Calculated properties

compound; case; functional; remark; orders of magnitude in uptake-rate ratio, oxidized W over SiO2, at 250 °C; orders of magnitude in uptake-rate ratio, oxidized W over SiO2, at 400 °C; orders of magnitude in uptake-rate ratio, oxidized W over SiO2, at 550 °C
native tungsten oxide, modeled as amorphous WO3 with 4.1 OH groups per nm², relative to amorphous SiO2 with 4.1 OH groups per nm²; initial uptake of MoOCl4 with no inhibitor, precursor partial pressure 10 Pa; transition-state theory on optB88-vdW//r2SCAN+rVV10 (no better than guessing on published processes); "r2SCAN+rVV10 missed its lab check on sticking probabilities; first steps on ideal surfaces, not a film's selectivity; one patch of a glass that a learned potential made; the slab has a lower form; this approach missed its lab check on selectivity; uptake on oxidised W may be too low"; -1.0; -0.6; -0.3